Computed values

1. AlClI2* → AlI2* + Cl* step on the (101) face of Al/Cu-terminated θ-CuAl2: rev-vdW-DF2 (remark: this method puts whole depositions too far uphill) ΔE_rxn (species adsorbed separately) 0.11 eV
2. *CH3CH2CH2CH2 → *CH3CH2CH2CH + *H over Rh(100): r2SCAN+rVV10//rev-vdW-DF2 (remark: not checked against measurements) ΔE_rxn (species adsorbed separately) -0.43 eV
3. amorphous silicon oxycarbide with 9% C and no H (modelled as Si42C10O64), reaction Si-O + HBr → Si-Br + H-O of one molecule with one Si-O bond, at one 1.65 Å bond picked for a low transition state, with the attacked Si bonded to 3 O and 1 C, and the leaving O to 2 Si at an angle of 92° to the bond: PBE0-D3(BJ) on r2SCAN+rVV10 geometries (remark: the same calculation in r2SCAN+rVV10 missed its lab check on reaction energies; the glass is a bond-switching model) ΔrE relative to the infinitely separated molecule and glass, negative if exoergic -0.36 eV
4. reaction Pt(MeCp)(CH3)3* + O* → Pt(CH3)3* + cyclo[C(CH3)(O)CHCHCHCH]* on Pt(111): rev-vdW-DF2 (remark: this method puts whole depositions too far uphill) ΔE_rxn (species adsorbed separately) -2.09 eV